DFT results

Within r2SCAN, orthorhombic GaAlNBi (Pmm2) is found to have a density of 6.807 g/cm³, a mean distance to the nearest neighbour of 2.162 Å, a lattice constant a of 3.247 Å, a lattice constant b of 3.965 Å, a lattice constant c of 6.057 Å and a mean distance from the Bi site to its 6 nearest neighbours of 3.001 Å.

orthorhombic GaZn$_3$Ni$_3$As (Amm2) was studied in PBEsol, where its density equals 8.482 g/cm³, its mean distance to the nearest neighbour equals 2.509 Å, its lattice constant a equals 4.234 Å, its lattice constant b equals 5.343 Å, its lattice constant c equals 8.947 Å and its mean distance from the As site to its 12 nearest neighbours equals 2.623 Å.

trigonal B$_2$NAs (P3m1) was studied in rev-vdW-DF2, where its density equals 3.813 g/cm³, its mean distance to the nearest neighbour equals 1.901 Å, its lattice constant a equals 2.590 Å, its lattice constant c equals 24.87 Å and its mean distance from the As site to its first shell of neighbours equals 2.376 Å.

tetragonal Nb$_2$TaP$_3$ (I4/mmm) was studied in PBEsol, where its density equals 8.029 g/cm³, its mean distance to the nearest neighbour equals 2.479 Å, its lattice constant a equals 3.547 Å, its lattice constant c equals 15.11 Å and its mean distance from the P site to its 6 nearest neighbours equals 2.513 Å.

Within PBE, tetragonal PbHfBa$_2$O$_6$ (P4/mmm) is found to have a density of 8.117 g/cm³, a mean distance to the nearest neighbour of 2.278 Å, a lattice constant a of 6.020 Å, a lattice constant c of 4.269 Å and a mean distance from the Hf site to its 6 nearest neighbours of 2.092 Å.

Within PBE, NbW (R-3m) is found to have a density of 13.12 g/cm³, a mean distance to the nearest neighbour of 2.819 Å, a lattice constant a of 2.819 Å, a lattice constant c of 15.27 Å and a shortest distance from W to another atom of 2.819 Å.

Within LDA, MnMo (Pm-3m) is found to have a density of 9.939 g/cm³, a mean distance to the nearest neighbour of 2.539 Å, a lattice constant a of 2.932 Å and a mean distance from the Mo site to its 8 nearest neighbours of 2.539 Å.

rhombohedral ScLaB$_6$C$_6$ (R3m) was studied in PBEsol, where its density equals 4.027 g/cm³, its mean distance to the nearest neighbour equals 1.650 Å, its lattice constant a equals 6.004 Å, its lattice constant c equals 12.71 Å and its mean distance from the Sc site to its 6 nearest neighbours equals 2.492 Å.

Within PBEsol, trigonal LuAlO$_3$ (P3m1) is found to have a density of 7.277 g/cm³, a mean distance to the nearest neighbour of 1.932 Å, a lattice constant a of 3.240 Å, a lattice constant c of 6.273 Å and a mean distance from the Al site to its 7 nearest neighbours of 2.329 Å. In the lab, LuAlO3 (perovskite, Pnma) shows a density of 8.34 g/cm³ (single crystal).

Within PBE, body-centered cubic Au is found to have a density of 18.21 g/cm³, a mean distance to the nearest neighbour of 2.857 Å, a lattice constant a of 3.299 Å and a mean distance from the Au site to its 6 nearest neighbours of 2.857 Å. In experiments on Au (Fm-3m), the density is 19.32 g/cm³ (cast).

trigonal Mo$_2$BiCsO$_8$ (P-3m1) was studied in r2SCAN, where its density equals 4.157 g/cm³, its mean distance to the nearest neighbour equals 1.931 Å, its lattice constant a equals 6.076 Å, its lattice constant c equals 8.268 Å and its mean distance from the Bi site to its 6 nearest neighbours equals 2.324 Å.

Within PBE, TiCrC2 (Fd-3m) is found to have a density of 5.542 g/cm³, a mean distance to the nearest neighbour of 2.083 Å and a lattice constant a of 8.406 Å.

V2S2SeTe (P3m1) was studied in PBE+D3(BJ), where its density equals 5.397 g/cm³, its mean distance to the nearest neighbour equals 2.419 Å, its lattice constant a equals 3.294 Å, its lattice constant c equals 12.20 Å and its mean distance from the V site to its 6 nearest neighbours equals 2.464 Å.

trigonal Mo$_2$Nb$_2$CAs$_3$ (P3m1) was studied in PBEsol, where its density equals 8.618 g/cm³, its mean distance to the nearest neighbour equals 2.439 Å, its lattice constant a equals 3.178 Å, its lattice constant c equals 13.54 Å and its mean distance from the As site to its 6 nearest neighbours equals 2.572 Å.

Within PBE, tetragonal AlTa (P4/mmm) is found to have a density of 10.27 g/cm³, a mean distance to the nearest neighbour of 2.835 Å, a lattice constant a of 2.835 Å, a lattice constant c of 4.185 Å and a shortest distance from Al to another atom of 2.835 Å.

Within PBE, B1 SiC is found to have a density of 3.994 g/cm³, a mean distance to the nearest neighbour of 2.027 Å, a lattice constant a of 4.055 Å and a shortest distance from Si to another atom of 2.027 Å. When SiC (phase not stated) is measured, the density is 3.16 g/cm³.

trigonal SbNbBi$_2$Cl$_2$ (P3m1) was studied in PBE+D3(BJ), where its density equals 8.008 g/cm³, its mean distance to the nearest neighbour equals 2.869 Å, its lattice constant a equals 3.321 Å, its lattice constant c equals 15.28 Å and its mean distance from the Bi site to its 3 nearest neighbours equals 3.192 Å.

RuCoTi2Si8 (P2/m) was studied in PBE, where its density equals 4.359 g/cm³, its mean distance to the nearest neighbour equals 2.418 Å, its lattice constant a equals 6.364 Å, its lattice constant b equals 3.660 Å, its lattice constant c equals 8.138 Å and its β of the conventional cell equals 105.1 °.

Within rev-vdW-DF2, hexagonal In$_2$BeSiC$_2$ (P-6m2) is found to have a density of 4.938 g/cm³, a mean distance to the nearest neighbour of 2.127 Å, a lattice constant a of 3.145 Å, a lattice constant c of 11.42 Å and a mean distance from the In site to its 6 nearest neighbours of 2.750 Å.

Within PBEsol, monoclinic ordered In$_{0.375}$Ga$_{0.625}$P (Pm) is found to have a density of 4.449 g/cm³, a mean distance to the nearest neighbour of 2.387 Å, a lattice constant a of 6.500 Å, a lattice constant b of 7.891 Å, a lattice constant c of 6.846 Å and a β of the conventional cell of 90.01 °.

CaSrNF (R3m) was studied in PBEsol, where its density equals 3.969 g/cm³, its mean distance to the nearest neighbour equals 2.496 Å, its lattice constant a equals 3.619 Å, its lattice constant c equals 17.79 Å and its mean distance from the Ca site to its 3 nearest neighbours equals 2.413 Å.

ReSSe (Imm2) was studied in PBE+D3(BJ), where its density equals 8.852 g/cm³, its mean distance to the nearest neighbour equals 2.427 Å, its lattice constant a equals 3.138 Å, its lattice constant b equals 24.41 Å, its lattice constant c equals 5.824 Å and its mean distance from the Re site to its 6 nearest neighbours equals 2.465 Å.

Within PBE, tetragonal ordered Hf$_{0.5}$Ti$_{0.5}$SiO$_4$ (I-4m2) is found to have a density of 5.424 g/cm³, a mean distance to the nearest neighbour of 1.707 Å, a lattice constant a of 6.495 Å, a lattice constant c of 5.958 Å and a mean distance from the Ti site to its 8 nearest neighbours of 2.135 Å.

BeHg2S2Se (P3m1) was studied in PBE, where its density equals 6.497 g/cm³, its mean distance to the nearest neighbour equals 2.360 Å, its lattice constant a equals 4.001 Å, its lattice constant c equals 10.20 Å and its mean distance from the Hg site to its 4 nearest neighbours equals 2.604 Å.

rhombohedral Pt$_2$Ni$_3$Fe$_5$ (R-3m) was studied in PBE, where its density equals 10.99 g/cm³, its mean distance to the nearest neighbour equals 2.458 Å, its lattice constant a equals 4.165 Å, its lattice constant c equals 25.52 Å and its mean distance from the Ni site to its first shell of neighbours equals 2.647 Å.

Within PBE, hexagonal TiO$_2$ (P6$_2$22) is found to have a density of 2.191 g/cm³, a mean distance to the nearest neighbour of 1.822 Å, a lattice constant a of 5.756 Å, a lattice constant c of 6.327 Å and a mean distance from the Ti site to its 4 nearest neighbours of 1.822 Å. As measured, TiO2 (rutile, P42/mnm) has a density of 4.1 g/cm³ (powder).

orthorhombic Co$_3$Fe$_2$Mn (Pmmm) was studied in PBEsol (remark: doubtful), where its density equals 9.161 g/cm³, its mean distance to the nearest neighbour equals 2.427 Å, its lattice constant a equals 2.447 Å, its lattice constant b equals 3.461 Å, its lattice constant c equals 7.351 Å and its mean distance from the Co site to its 12 nearest neighbours equals 2.448 Å.

Within PBEsol, SiSn (Imm2) is found to have a density of 4.549 g/cm³, a mean distance to the nearest neighbour of 2.538 Å, a lattice constant a of 4.199 Å, a lattice constant b of 4.250 Å, a lattice constant c of 18.02 Å and a mean distance from the Sn site to its 4 nearest neighbours of 2.650 Å.

Within PBEsol, monoclinic BiAlPd$_2$V$_4$ (Cm) is found to have a density of 9.021 g/cm³, a mean distance to the nearest neighbour of 2.492 Å, a lattice constant a of 9.053 Å, a lattice constant b of 4.456 Å, a lattice constant c of 6.352 Å and a β of the conventional cell of 110.4 °.

Within PBE, cubic TiAs (Fm-3m) is found to have a density of 5.820 g/cm³, a mean distance to the nearest neighbour of 2.597 Å, a lattice constant a of 5.194 Å and a mean distance from the As site to its 6 nearest neighbours of 2.597 Å.

spinel CdIn$_2$Se$_4$ (Fd-3m) was studied in PBEsol, where its density equals 5.926 g/cm³, its mean distance to the nearest neighbour equals 2.674 Å, its lattice constant a equals 11.38 Å and its mean distance from the In site to its 6 nearest neighbours equals 2.745 Å. Experimentally, CdIn2Se4 (P-42m) has a density of 5.54 g/cm³ (direct experimental density, not x-ray).

Within PBEsol, cubic TiP (Fm-3m) is found to have a density of 4.373 g/cm³, a mean distance to the nearest neighbour of 2.465 Å, a lattice constant a of 4.929 Å and a mean distance from the P site to its 6 nearest neighbours of 2.465 Å. In the lab, TiP (P63/mmc) shows a density of 4.08 g/cm³ (crystal or theoretical maximum density).